Task: estimate the DFT-PBE result for monoclinic Cu2InO4Sc (#10).
Answer: a 5.747 Å, b lattice parameter 3.303 Å, cell parameter along the c axis 6.085 Å, density ρ 5.303 g/cm³, ⟨d_NN⟩ 1.929 Å and lattice angle β of the conventional cell 108.0 deg

Q: What does DFT-PBEsol give for tetragonal Al8Fe4Y (#139)?
A: The a is 8.632 Å, the cell parameter along the c axis is 4.982 Å, the density ρ is 4.725 g/cm³ and the ⟨d_NN⟩ is 2.566 Å.
As measured, it has a = 8.72, c = 5.04 Å (CeMn4Al8 type (ordered ThMn12), X-ray diffraction).